Crystal	Case	Method	Remark	Result
gas-phase reaction Rh(Me-amd)(C2H4)2 + H2 → RhH(C2H4)2 + HMe-amd	Me-amd: N,N'-dimethylacetamidinato	PBE0-D3(BJ)	not checked against measurements; the saddle lies below the separated products; oxidative addition wasn't searched	one-step activation enthalpy at 298 K relative to the separated reactants 57.0 kJ mol⁻¹; entropic term ΔS‡ of the one-step barrier at 298 K and 1 bar, measured from separated reactants -141 J/(mol K)
amorphous InZnO_x (In/Zn = 1/2)	O atom (bonded to 2 In and 2 Zn; 3.93 Å from the defect) at interstitial H (charge +1; as a hydroxyl; nearest metals Zn at 2.5 Å, In at 2.5 Å, In at 2.7 Å, In at 2.7 Å and In at 2.8 Å)	HSE06 on r2SCAN geometries	such values missed their lab check; a learned potential made the glass	C_Q (e²qQ/h) of ¹⁷O -2.10 MHz